Computed values

SiGe [R-3m], +1% biaxial strain in the (10-10) plane by LDA -> atomic volume 21.2 Å³ per atom
Al₃Pd₃Sc₂ [P4̄m2], (001) plane strained biaxially by +2.25% by MACE-MPA-0 (machine-learned potential) -> atomic volume 16.9 Å³ per atom